ReTe2 in Pa-3 by SCAN (remark: doubtful: it includes the strain energy of another functional's geometry) -> relative energy vs. the 2H polytype 36.62 meV/atom